## SiO2(101) (α-cristobalite, 4.9 single silanols/nm²), band of the O-H stretch of hydrogen-bonded OH bonded to Si (one mode per cell) at the reacting site after the step O-Mo(NMe2)3* → O-MoH(NMe2)2* + MeN=CH2 (earlier: Mo(NMe2)4 binds at O-H and loses NMe2 as HNMe2), cell area 1.6 nm²
PBEsol results
remark: not checked against measurements; the product may have lower forms; rough, from few k-points
infrared intensity (per cell, summed over both in-plane directions): 1100 km/mol